{"compound": "orthorhombic Mn1 Mo1 P1", "space_group": "Pnma", "system": "(0 1 2)-oriented surface", "method": "r2SCAN", "work function [eV]": 4.0}
{"compound": "cubic Co4 Mn1 Ta1", "space_group": "F-43m", "system": "(1 0 0)-oriented surface", "method": "r2SCAN", "work function [eV]": 4.3}
{"compound": "orthorhombic La2 Ni4 Zn5", "space_group": "Fmmm", "system": "(1 3 0)-oriented surface, spin-unpolarized", "method": "r2SCAN", "work function [eV]": 3.3}
{"compound": "orthorhombic Al5 Hf2 Ni3", "space_group": "Cmc2_1", "system": "(1 0 0)-oriented surface, spin-unpolarized", "method": "r2SCAN", "work function [eV]": 4.6}
{"compound": "orthorhombic Cu2 Y3", "space_group": "Cmmm", "system": "(1 0 1)-oriented surface", "method": "r2SCAN", "work function [eV]": 3.3}
{"compound": "tetragonal Er1 H1 Pb1", "space_group": "P4/nmm", "system": "(1 1 0)-oriented surface", "method": "r2SCAN+rVV10", "work function [eV]": 3.9}
{"compound": "tetragonal Cr2 Rh3", "space_group": "I4/mmm", "system": "(1 0 7)-oriented surface", "method": "r2SCAN", "work function [eV]": 4.4}
{"compound": "GdZnGa", "space_group": "P63/mmc", "system": "(11-24) surface", "method": "r2SCAN", "work function [eV]": 3.5}
{"compound": "tetragonal Au2 Cd1 Li1", "space_group": "I-4m2", "system": "(1 1 2)-oriented surface", "method": "r2SCAN", "work function [eV]": 4.3}
{"compound": "NiCuAl", "space_group": "Cmcm", "system": "(130) surface, no spin", "method": "r2SCAN", "work function [eV]": 4.4}
{"compound": "tetragonal Au8 Nb1", "space_group": "I4/mmm", "system": "(2 1 0)-oriented surface", "method": "r2SCAN", "work function [eV]": 4.7}
{"compound": "GdGaSn2", "space_group": "Cmcm", "system": "(001) surface", "method": "r2SCAN", "work function [eV]": 4.0}
{"compound": "monoclinic Hf2 N2 Ti1", "space_group": "C2/m", "system": "(2 0 -1)-oriented surface", "method": "r2SCAN", "work function [eV]": 3.1}
{"compound": "orthorhombic Ga3 Ir2 La1", "space_group": "Cmcm", "system": "(1 3 0)-oriented surface", "method": "r2SCAN", "work function [eV]": 3.8}
{"compound": "monoclinic Ca2 Ge1 Pt2", "space_group": "C2/c", "system": "(1 1 -1)-oriented surface", "method": "r2SCAN", "work function [eV]": 3.1}
{"compound": "tetragonal Fe1 Ga3 Tc2", "space_group": "P4/mmm", "system": "(1 1 0)-oriented surface", "method": "r2SCAN", "work function [eV]": 4.3}
{"compound": "tetragonal Ba1 Tl2 Y1", "space_group": "P4/mmm", "system": "(0 0 1)-oriented surface", "method": "r2SCAN", "work function [eV]": 1.9}
{"compound": "Mn2Pd3", "space_group": "I4/mmm", "system": "(107) surface", "method": "r2SCAN", "work function [eV]": 4.5}
{"compound": "D022 titanium trialuminide", "system": "(1 1 2)-oriented surface", "method": "r2SCAN", "work function [eV]": 4.2}
{"compound": "monoclinic Co7 Fe3", "space_group": "C2/m", "system": "(0 1 0)-oriented surface", "method": "r2SCAN", "work function [eV]": 4.8}
{"compound": "orthorhombic Ca2 Pb6 Zn3", "space_group": "Cmcm", "system": "(1 3 0)-oriented surface", "method": "r2SCAN", "work function [eV]": 3.9}
{"compound": "orthorhombic Ge5 Ni3 Pr2", "space_group": "Ibam", "system": "(1 2 1)-oriented surface, spin-unpolarized", "method": "r2SCAN", "work function [eV]": 3.1}
{"compound": "monoclinic Au2 Y5", "space_group": "C2/c", "system": "(0 0 1)-oriented surface", "method": "r2SCAN", "work function [eV]": 3.3}
{"compound": "orthorhombic B6 Nb5", "space_group": "Cmmm", "system": "(1 0 1)-oriented surface", "method": "r2SCAN", "work function [eV]": 4.2}
{"compound": "MnPt5", "space_group": "Cmmm", "system": "(131) surface", "method": "r2SCAN", "work function [eV]": 5.3}
{"compound": "Rh2MnPb", "space_group": "Fm-3m", "system": "(111) surface", "method": "r2SCAN", "work function [eV]": 4.0}
{"compound": "orthorhombic Bi4 Ca1 Ti3", "space_group": "Fmmm", "system": "(0 0 1)-oriented surface", "method": "r2SCAN", "work function [eV]": 3.3}
{"compound": "cubic Ca1 O4 Pd3", "space_group": "Pm-3n", "system": "(2 1 1)-oriented surface", "method": "r2SCAN", "work function [eV]": 4.9}
{"compound": "tetragonal Ga1 In4 Ti5", "space_group": "P4/mmm", "system": "(1 0 5)-oriented surface", "method": "r2SCAN", "work function [eV]": 4.2}
{"compound": "tetragonal S1 Zr3", "space_group": "P4_2/n", "system": "(1 0 1)-oriented surface", "method": "r2SCAN", "work function [eV]": 3.3}
{"compound": "monoclinic P2 Pd3 Sr1", "space_group": "C2/m", "system": "(2 0 -1)-oriented surface", "method": "r2SCAN", "work function [eV]": 3.8}
{"compound": "tetragonal Mo2 O6 Sc1", "space_group": "P4_2/mnm", "system": "(2 1 1)-oriented surface", "method": "r2SCAN", "work function [eV]": 4.6}